Q: What does HSE06-D3(BJ)//r²SCAN+rVV10 give for the reaction N-H* + HfCl4 → N-HfCl3* + HCl (first ligand exchange) on silicon (100)-(2×1) surface passivated with one NH2 and one H per dimer, NH2 groups in a line on one side of the dimer row (in-plane supercell area 1.18 nm²) (remark: r2SCAN+rVV10 missed its lab check on barriers; a higher saddle may lie on the way)?
A: The activation barrier (from the adsorbed state) is 1.13 eV, the transition-state energy (relative to the separated reactants) is -0.86 eV, the reverse barrier (from an intermediate) is 0.54 eV and the overall barrier (largest rise from any state to a later one, desorption included) is 2.27 eV.

Task: estimate the r²SCAN+rVV10 result for the reaction O-H* + GaMe3 → O-GaMe2* + CH4 (GaMe3 = trimethylgallium) on amorphous SiO2 film surface with an areal OH density of 4.1/nm² (in-plane cell area 1.45 nm²) (remark: this method missed its lab check on barriers; one patch of a glass that a learned potential made; the slab has a lower form).
Answer: activation barrier (from the adsorbed state) 0.38 eV and transition-state energy (relative to the separated reactants) -0.43 eV

Task: estimate the HSE06-D3(BJ)//r²SCAN+rVV10 result for the reaction N-H* + SiH3(NiPr2) → N-SiH3* + HNiPr2 (SiH3(NiPr2) = (diisopropylamino)silane) on amorphous Si3N4, surface groups: 4.3 NH2/nm² + 4.3 NH/nm² (in-plane cell area 1.16 nm²) (remark: r2SCAN+rVV10 missed its lab check on barriers; a lower path may exist; its edge-sharing tetrahedra may be unusually reactive; one patch of a glass that a learned potential made; the slab has a lower form).
Answer: activation barrier (from the adsorbed state) 1.19 eV and transition-state energy (relative to the separated reactants) 0.37 eV

Task: estimate the r²SCAN+rVV10 result for the reaction BH3(g) → BH2* + H* (dissociative adsorption) at the two atoms of one dimer (bare Si and bare Si) on bare Si0.5Ge0.5(001)-2×1 surface, epitaxially strained to silicon (−2.0%) (in-plane supercell area 2.36 nm²) (remark: this method missed its lab check on barriers; one random arrangement of the alloy).
Answer: activation barrier (from the adsorbed state) 0.09 eV, transition-state energy (relative to the separated reactants) -2.04 eV and reverse barrier 0.03 eV

Task: estimate the HSE06-D3(BJ)//r²SCAN+rVV10 result for the reaction Mo(NtBu)2(NMe2)* + H2 → MoH(NtBu)(NHtBu)(NMe2)* on amorphous Al2O3 with 7.2 OH per nm², carrying the product of O-H* + Mo(NtBu)2(NMe2)2 → O-Mo(NtBu)2(NMe2)* + HNMe2 (2.22 nm² cell) (remark: not checked against measurements; one patch of a glass that a learned potential made; the precursor's own reaction is doubtful; the slab has a lower form).
Answer: activation barrier (from the adsorbed state) 1.83 eV, transition-state energy (relative to the separated reactants) 1.73 eV and reaction energy (from the separated reactants to the adsorbed products) 0.11 eV